DFT results

crystal & symmetry & theory & result \\
\hline
C6H6Cl2N4O2 & P-1 & r²SCAN+rVV10 & minimum H–N interatomic distance 1.02 Å; minimum C–H interatomic distance 1.09 Å; minimum C–O interatomic distance 1.21 Å; minimum C–N interatomic distance 1.31 Å; minimum C–Cl interatomic distance 1.72 Å \\
Mg₁₄InAl & P4/mmm & DFT-r2SCAN & minimum Mg–Al interatomic distance 3.09 Å; shortest Mg–Mg bond length 3.11 Å; minimum Mg–In interatomic distance 3.13 Å \\
Ba₂Rh₄InSn₃ & P4̄m2 & DFT-r2SCAN & minimum Rh–Sn interatomic distance 2.66 Å; minimum Rh–In interatomic distance 2.71 Å; minimum Ba–Rh interatomic distance 3.53 Å \\
C₁₅H₁₂N₂O₂ & P2₁ & r²SCAN+rVV10 & minimum C–H interatomic distance 1.08 Å; minimum C–O interatomic distance 1.22 Å; minimum C–N interatomic distance 1.33 Å; shortest C–C bond length 1.37 Å; shortest N–N bond length 1.37 Å \\